{"formula": "LiMoOsAl", "sg": "F-43m", "xc": "HSE", "K_0 [GPa]": 211}